Computed values

- amorphous In-Ga oxide (In:Ga = 1:1), In atom (with a share of the trapped electrons; neighbours O at 2.11, 2.15, 2.15, 2.26 and 2.47 Å; nearest metal Ga at 3.06 Å; 2.13 Å from the defect) at an O vacancy (charge 0; the missing O was bonded to 3 In and 1 Ga; nearest metals Ga at 1.6 Å, In at 2.1 Å, In at 2.3 Å, In at 2.6 Å and In at 3.2 Å): HSE06 on r²SCAN geometries (remark: such values missed their lab check, which had only other elements; a learned potential made the glass) QCC C_Q for In-115 183 MHz, EFG tensor asymmetry 0.68